{"compound": "ZnCo2Y", "space_group": "R3m", "method": "HISS", "remark": "doubtful: it relaxed to a cell whose proportions differ from the given one's by over 8%", "net magnetic moment μ [Bohr magnetons per atom]": 0.8}